DFT results

| Crystal | Space group | Method | Remark | Result |
|---|---|---|---|---|
| cubic ScZr₃O | Pm3̄m | PET-OMAD-S (machine-learned potential) | - | GH 48.57 GPa; Young's modulus (Voigt–Reuss–Hill average) 128.1 GPa; second-order elastic constant C11 165.6 GPa; second-order elastic constant C12 93.97 GPa; second-order elastic constant C44 59.54 GPa; VRH Poisson's ratio 0.319 |
| GaAl2BSb4 | Amm2 | PBEsol | - | GH 33.27 GPa; Young's modulus (Voigt–Reuss–Hill average) 84.18 GPa; VRH Poisson's ratio 0.265; Vickers hardness (empirical model) 5.023 GPa; longitudinal sound speed in the polycrystalline material 4.591 km/s; transverse acoustic velocity vT in polycrystalline form 2.595 km/s |
| trigonal Mg₂BeCd₃Te₆ | P3m1 | PET-OMat-S (machine-learned potential) | - | GH 13.32 GPa; Young's modulus (Voigt–Reuss–Hill average) 35.63 GPa; second-order elastic constant C11 54.42 GPa; second-order elastic constant C12 27.44 GPa; second-order elastic constant C13 24.61 GPa; second-order elastic constant C33 67.78 GPa |
| trigonal MgBe₂N₂ | P3̄m1 | PBEsol | - | GH 174.2 GPa; Young's modulus (Voigt–Reuss–Hill average) 401.7 GPa; second-order elastic constant C11 450.2 GPa; second-order elastic constant C12 70.44 GPa; second-order elastic constant C13 68.47 GPa |
| Cs2TlGaSe6 | Cm | PET-OMat-S (machine-learned potential) | - | GH 4.32 GPa; Young's modulus (Voigt–Reuss–Hill average) 11.69 GPa; VRH Poisson's ratio 0.351; longitudinal sound speed in the polycrystalline material 2.023 km/s; transverse acoustic velocity vT in polycrystalline form 0.969 km/s; Debye temperature derived from elastic moduli 97.75 K |
| Ti4GaAlN2 | P-6m2 | PET-MAD-S 1.6 (machine-learned potential) | - | GH 118.2 GPa; Young's modulus (Voigt–Reuss–Hill average) 276.8 GPa; second-order elastic constant C11 273.1 GPa; second-order elastic constant C12 46.40 GPa; second-order elastic constant C13 82.15 GPa; second-order elastic constant C33 298.0 GPa |
| cubic Ta₃VPt₄Al₄ | P4̄3m | PBEsol | - | GH 79.54 GPa; Young's modulus (Voigt–Reuss–Hill average) 208.3 GPa; max. Γ phonon freq. (computed cell) 330.3 cm⁻¹; formation energy referenced to the F4̄3m phases of TaPtAl and VPtAl 10.37 meV atom⁻¹; VRH Poisson's ratio 0.309; longitudinal sound speed in the polycrystalline material 4.993 km/s |
| triclinic NaHgBiBr₃Cl₃ | P1 | MACE-MPA-0 (machine-learned potential) | - | GH 3.79 GPa; Young's modulus (Voigt–Reuss–Hill average) 9.63 GPa; VRH Poisson's ratio 0.270; longitudinal sound speed in the polycrystalline material 1.725 km/s; transverse acoustic velocity vT in polycrystalline form 0.968 km/s; Debye temperature derived from elastic moduli 97.55 K |
| cubic Mn₂FeIn | F4̄3m | HSE12 | not the ground state; doubtful | GH 40.40 GPa; Young's modulus (Voigt–Reuss–Hill average) 103.1 GPa; second-order elastic constant C11 92.51 GPa; second-order elastic constant C12 68.87 GPa; second-order elastic constant C44 85.96 GPa; VRH Poisson's ratio 0.276 |
| orthorhombic InAl₂P₂N | Imm2 | PET-OMat-S+D3(BJ) (machine-learned potential) | - | GH 49.02 GPa; Young's modulus (Voigt–Reuss–Hill average) 126.0 GPa; VRH Poisson's ratio 0.285; Vickers hardness (empirical model) 7.401 GPa; longitudinal sound speed in the polycrystalline material 6.612 km/s; transverse acoustic velocity vT in polycrystalline form 3.623 km/s |
| monoclinic GeHf₃O₈ | P2/m | PBEsol | - | GH 108.8 GPa; Young's modulus (Voigt–Reuss–Hill average) 281.6 GPa; VRH Poisson's ratio 0.294; longitudinal sound speed in the polycrystalline material 6.525 km/s; transverse acoustic velocity vT in polycrystalline form 3.524 km/s |
| CdMg6S7 | R3m | SevenNet-0 (machine-learned potential) | - | GH 21.28 GPa; Young's modulus (Voigt–Reuss–Hill average) 56.37 GPa; second-order elastic constant C11 88.22 GPa; second-order elastic constant C12 38.86 GPa; second-order elastic constant C13 33.61 GPa; second-order elastic constant C33 93.16 GPa |
| Pb3SeO4I2 | Amm2 | SevenNet-0 (machine-learned potential) | - | GH 11.18 GPa; Young's modulus (Voigt–Reuss–Hill average) 29.14 GPa; VRH Poisson's ratio 0.304; longitudinal sound speed in the polycrystalline material 2.331 km/s; transverse acoustic velocity vT in polycrystalline form 1.238 km/s; Debye temperature derived from elastic moduli 144.4 K |
| tetragonal TiNi₂Ga | P4/mmm | PET-OMat-S (machine-learned potential) | - | GH 36.95 GPa; Young's modulus (Voigt–Reuss–Hill average) 102.5 GPa; second-order elastic constant C11 169.1 GPa; second-order elastic constant C12 148.4 GPa; second-order elastic constant C13 131.6 GPa; second-order elastic constant C33 192.1 GPa |
| LiInZrSe3 | P21/m | PET-OMat-S (machine-learned potential) | - | GH 15.99 GPa; Young's modulus (Voigt–Reuss–Hill average) 40.05 GPa; VRH Poisson's ratio 0.253; longitudinal sound speed in the polycrystalline material 3.153 km/s; transverse acoustic velocity vT in polycrystalline form 1.814 km/s; Debye temperature derived from elastic moduli 203.4 K |
| InGeO3 | P-31m | PBE0-1/3 | - | GH 52.10 GPa; Young's modulus (Voigt–Reuss–Hill average) 137.2 GPa; second-order elastic constant C11 240.2 GPa; second-order elastic constant C12 96.97 GPa; second-order elastic constant C13 77.13 GPa; second-order elastic constant C33 165.7 GPa |